Calculated properties

r²SCAN predicts that a dilute Al solute in Pd3B (Pnma) (remark: it replaces B; with a chemical potential of -0.56 eV for the replaced atom) has a heat of solution from its element of -1.20 eV.

r²SCAN gives a dilute Ag solute in Ni3N (P6322) (remark: it replaces Ni; with a chemical potential of 0.0 eV for the replaced atom) a heat of solution from its element of 1.51 eV.

r²SCAN predicts that a dilute Co solute in Fe2Si (P-3m1) (remark: it replaces Fe; with a chemical potential of -0.16 eV for the replaced atom) has a heat of solution from its element of -0.55 eV.

r²SCAN predicts that a dilute V solute in NbAs (I41md) (remark: it replaces Nb; with a chemical potential of -1.35 eV for the replaced atom) has a heat of solution from its element of -0.59 eV.

r²SCAN predicts that a dilute Al impurity in orthorhombic Zr<sub>3</sub>Se (Pnma, no. 62) (remark: it replaces Se; with a chemical potential of -3.17 eV for the replaced atom) has a heat of solution from its element of -0.95 eV.

r²SCAN predicts that a dilute Ag impurity in fcc Al (remark: it replaces Al) has a heat of solution from its element of 0.23 eV, a heat of solution at saturation of 0.31 eV, a change of volume of 1.8 Å³ per solute atom and a strongest binding with a neighbouring vacancy of 0.11 eV.

r²SCAN predicts that a dilute Pt impurity in 4H-BaRuO<sub>3</sub> (P6<sub>3</sub>/mmc, no. 194) (remark: it replaces Ru; with a chemical potential of -1.73 eV for the replaced atom) has a heat of solution from its element of 0.42 eV.

r²SCAN predicts that a dilute Sb impurity in FeSi-type CoSi (remark: it replaces Si; with a chemical potential of -0.96 eV for the replaced atom) has a heat of solution from its element of 2.02 eV.

r²SCAN gives a dilute Sc impurity in β1-Cu<sub>3</sub>Al (remark: it replaces Al; with a chemical potential of -0.61 eV for the replaced atom) a heat of solution from its element of -0.07 eV.

r²SCAN gives a dilute Zn solute in B2 FeCo (Pm-3m) (remark: it replaces Fe; with a chemical potential of -0.43 eV for the replaced atom) a heat of solution from its element of -0.17 eV.

r²SCAN gives a dilute Fe solute in B2 RuAl (Pm-3m) (remark: it replaces Al; with a chemical potential of -1.42 eV for the replaced atom) a heat of solution from its element of -0.11 eV.

r²SCAN predicts that a dilute Ca impurity in MnP-type NiSi (Pnma, no. 62) (remark: it replaces Si; with a chemical potential of -0.31 eV for the replaced atom) has a heat of solution from its element of 1.30 eV.